{"compound": "orthorhombic AsNbNi", "space_group": "#62", "system": "(1 0 0) surface plane, 6.2 Å film", "method": "HISS", "E_vac − EF [eV]": 4.98}